DFT results

| formula | symmetry | case | method | result |
|---|---|---|---|---|
| CrHfCN | I-4m2 | 1 + 1 superlattice | r²SCAN+rVV10 | density of states within about 0.4 eV of the Fermi level 0.244 states/eV per atom; spin polarisation near the Fermi level 40.54 %; largest spin moment on one atom 2.562 μB; orbital moment of the most magnetic element -0.010 μB |
| Zr2Sn2S5Se2Te | P3m1 | 2 + 2 superlattice | r²SCAN+D3(BJ) | density of states within about 0.4 eV of the Fermi level 0.157 states/eV per atom |
| Nb3Ru | Cmcm | - | LDA (VWN) | density of states within about 0.4 eV of the Fermi level 0.652 states/eV per atom |
| InGaNAs | P3m1 | - | PBEsol | density of states within about 0.4 eV of the Fermi level 0.101 states/eV per atom |
| Sc3ZnN | Pm-3m | - | HSE06 | density of states within about 0.4 eV of the Fermi level 0.354 states/eV per atom |
| SrIrRhB2 | F222 | 1 + 1 superlattice | SCAN | density of states within about 0.4 eV of the Fermi level 0.199 states/eV per atom |
| CaLaGa4 | F-43m | - | HSE06 | density of states within about 0.4 eV of the Fermi level 0.461 states/eV per atom |
| Sc4Zn2SeS | C2/m | 2 + 2 superlattice | r²SCAN | density of states within about 0.4 eV of the Fermi level 0.594 states/eV per atom |